Computed values

When Pt substituting for Co in Heusler TiCo2Al (space group Fm-3m) (1 in 16) is calculated with LDA, the mean density of states in a window of roughly ±0.4 eV centred on EF is 0.758 states/eV per atom, the spin polarisation near the Fermi level is 14.02 %, the total magnetic moment per cell is 6.187 μB and the maximum local spin moment is 0.462 μB.
When C_{N} in Sc3GeN2 (space group P63/mmc, #194) (1-in-12 replacement) is calculated with r2SCAN+D3(BJ)-ATM, the mean density of states in a window of roughly ±0.4 eV centred on EF is 0.212 states/eV per atom.
When TaMoS4 (space group R3m, #160) is calculated with optB86b-vdW, the mean density of states in a window of roughly ±0.4 eV centred on EF is 0.346 states/eV per atom.
When the (11-20) surface of Sc2AsTe (space group P63/mmc) (7.8 Å film) is calculated with r2SCAN, the mean density of states in a window of roughly ±0.4 eV centred on EF is 0.563 states/eV per atom.
We ran r2SCAN on Ge_{Ga} (site 2 of 3) in Y2Pt3PdGa4 (space group C222, #21) (1-in-12 replacement) and found that its mean density of states in a window of roughly ±0.4 eV centred on EF is 0.482 states/eV per atom.
We ran r2SCAN on neutral V_{In} (next to 6 In, 1 Ni and 7 Rh) in Rh5NiIn6 (space group P2/m, #10) (calculated in a cell of 24 atoms) and found that its mean density of states in a window of roughly ±0.4 eV centred on EF is 0.390 states/eV per atom.
When neutral Y_{i} in Y8CN3 (space group R-3m, #166) (calculated in a cell of 48 atoms) is calculated with PBEsol, the mean density of states in a window of roughly ±0.4 eV centred on EF is 0.745 states/eV per atom.
When Ti2Mo2C3 (space group R-3m, #166) is calculated with PBEsol, the mean density of states in a window of roughly ±0.4 eV centred on EF is 0.334 states/eV per atom.
We ran r2SCAN on In2ScPd3 (space group P4/mmm, #123) and found that its mean density of states in a window of roughly ±0.4 eV centred on EF is 0.423 states/eV per atom.
We ran HSE06 on Na substituting for Si in Y5Si3 (space group P63/mcm) (8.33% Na) and found that its mean density of states in a window of roughly ±0.4 eV centred on EF is 0.528 states/eV per atom.
When Tl8Ga (space group C2/m, #12) is calculated with HSE06, the mean density of states in a window of roughly ±0.4 eV centred on EF is 0.417 states/eV per atom.
We ran HISS on LaPt6Ga4 (space group P-6m2, #187) and found that its mean density of states in a window of roughly ±0.4 eV centred on EF is 0.331 states/eV per atom.